Task: estimate the PBE result for N2ScY in P4/mmm, #123.
Answer: shear modulus (Hill average) 132.8 GPa, Young's modulus (Hill average) 317.5 GPa, elastic constant C11 351.7 GPa, elastic constant C12 78.02 GPa, elastic constant C13 89.59 GPa and elastic constant C33 345.7 GPa

Task: estimate the PBE0@PBE result for Li2NbO6Ta in R3, #146.
Answer: calculated band gap 6.19 eV

Task: estimate the PBE result for Sn substituting for As (Sn_As) (site 5 of 6) in As3Ga2In in P3m1, #156 (substituted fraction x = 1/18).
Answer: substitution energy 1.52 eV

Task: estimate the revPBE result for MgO6Zn5 in P1, #1.
Answer: calculated widest gap near the Fermi level 1.366 eV and calculated gap between filled and empty levels 1.366 eV

Task: estimate the PBE0 result for S5SeSn2Zr in P3m1, #156.
Answer: calculated widest gap near the Fermi level 2.145 eV and calculated gap between filled and empty levels 2.145 eV

Task: estimate the PBEsol result for Mg4Se3Te in P3m1, #156.
Answer: lattice constant a 4.304 Å and lattice constant c 13.87 Å

Task: estimate the r²SCAN result for CaMg4Sr in P63mc, #186 (remark: doubtful: it includes the strain energy of another functional's geometry).
Answer: energy of mixing from SrMg2 and CaMg2 in the P63/mmc structure 3.027 meV/atom

Q: What does PET-OMAD-S (machine-learned potential) give for PbSe5Sn4 in I4/mmm, #139?
A: The volume is 26.7 Å³ per atom.

Q: What does PBE give for a nanosheet of CSSiZn?
A: The lattice constant a is 3.489 Å, the mean distance to the nearest neighbour is 1.965 Å, the height between the outermost atoms is 3.180 Å and the mean distance from Zn to its 3 nearest neighbours is 2.030 Å.

Task: estimate the LDA result for the AlGaMgO4(11-20) surface in R3m, #160 (slab thickness = 4.7 Å).
Answer: electron affinity 3.98 eV

Task: estimate the PBE result for N substituting for O (N_O) (site 3 of 4) in Ge3O8Si in P2/m, #10 (12.5% N-doped) (remark: doubtful).
Answer: largest spin moment on one atom 0.583 μB

Task: estimate the PBE+D3(BJ) result for SSeW in Cm, #8.
Answer: mean spacing of the layers 6.244 Å

Q: What does PBE give for a film with its surfaces parallel to the (010) planes of AsCr (≈7 Å thick, As → P substitution at the outermost As sites)?
A: The work function is 4.60 eV.

Q: What does SevenNet-l3i5 (machine-learned potential) give for S substituting for N in Hf2CN in R-3m (1 in 7)?
A: The substitution energy is 1.38 eV.

Q: What does LDA give for O substituting for H (O_H) in epsilon-H2Zr in I4/mmm, #139 (substituted fraction x = 1/32)?
A: The density of states within about 0.4 eV of the Fermi level is 0.295 states/eV per atom.

Task: estimate the PBE result for a neutral Ge vacancy (V_Ge) (next to 4 Ge) in Ge3Si4Sn in P3m1, #156 (32-site supercell, all Δμ = 0 relative to the elemental phases).
Answer: defect formation energy 2.09 eV

Task: estimate the PBE result for AlMn3Ni4 in Im-3m, #229 (remark: doubtful: it includes the strain energy of another functional's geometry).
Answer: energy of formation -0.19 eV per atom

Task: estimate the WC result for a film with its surfaces parallel to the (110) planes of ITl (ca. 15 Å thick).
Answer: calculated band gap 1.43 eV

Q: What does r2SCAN+D3(BJ) give for a nanosheet of MgO4Sn3 in Pmm2, #25 (thickness 1 layer)?
A: The mean distance to the nearest neighbour is 2.085 Å, the height between the outermost atoms is 2.366 Å, the lattice constant a is 3.887 Å and the lattice constant b is 7.457 Å.

Task: estimate the PBE+D3(BJ) result for I substituting for Te (I_Te) in Hf2Se5TeZr in P3m1, #156 (substituted fraction x = 1/4).
Answer: lattice constant a 3.742 Å, lattice constant c 18.51 Å, mean distance from the doped site to its 3 nearest neighbours 2.925 Å and change in volume per atom 0.120 %

Q: What does r²SCAN give for In substituting for Al (In_Al) (site 1 of 5) in Al5As4P in R3m, #160 (substituted fraction x = 1/15)?
A: The substitution energy is 0.62 eV.

Task: estimate the optB86b-vdW result for a nanosheet of SSeTa in P63mc, #186 (thickness of 2 layers).
Answer: density of states within about 0.2 eV of the Fermi level 0.780 states/eV per atom

Task: estimate the PBE result for the BiGa(001) surface in P4/nmm, #129 (slab thickness = 9.4 Å) (remark: doubtful).
Answer: density of states within about 0.2 eV of the Fermi level 0.296 states/eV per atom

Q: What does PBE give for the (11-20) surface of Ni4InSb in P-6m2 (4.3 Å film)?
A: The surface energy is 0.95 J/m².

Q: What does rev-vdW-DF2 give for the Al2MnNi(110) surface in P4/mmm, #123 (slab thickness = 5.9 Å) (remark: doubtful: it includes the strain energy of another functional's geometry)?
A: The surface energy is 2.02 J/m².

In experiments on O2Si (quartz, P3121), the mean surface energy is 0.78 J/m² (powder).
Q: What does PBEsol give for the α-quartz O2Si(0001) surface in P3121, #152 (slab thickness = 9.1 Å)?
A: The surface energy is 2.38 J/m².

Q: What does PBEsol give for a neutral C vacancy (V_C) in 3C-CSi (supercell size: 54 atoms) (remark: doubtful)?
A: The net spin moment of the cell is 0.003 μB.

Task: estimate the PBE+D3 result for a nanosheet of As2S3 in P21/c, #14 (thickness 1 layer).
Answer: electron affinity 3.48 eV

In the lab, ZnSe (F-43m) shows an electron affinity of 4.09 eV (approximate value).
Task: estimate the r²SCAN result for the (11-20) surface of wurtzite ZnSe in P63mc (6.1 Å film).
Answer: electron affinity 3.37 eV

Q: What does r²SCAN give for Br substituting for Se (Br_Se) (3-fold site) in GeSc2Se2Te2 in R3m, #160 (substituted fraction x = 1/8)?
A: The density of states within about 0.4 eV of the Fermi level is 0.273 states/eV per atom.

Task: estimate the PBE result for a neutral Sc vacancy (V_Sc) (site 2 of 2) in InN4Sc3 in P4/mmm, #123 (supercell size: 32 atoms).
Answer: net spin moment of the cell 0.937 μB and largest spin moment on one atom 0.143 μB

Task: estimate the PBEsol result for Si substituting for P (Si_P) (site 9 of 10) in AlAs2Ga10InP10 in P1, #1 (substituted fraction x = 1/10).
Answer: lattice constant a 7.700 Å, lattice constant b 7.915 Å, lattice constant c 10.38 Å, mean distance from the doped site to its 4 nearest neighbours 2.394 Å and change in volume per atom 0.563 %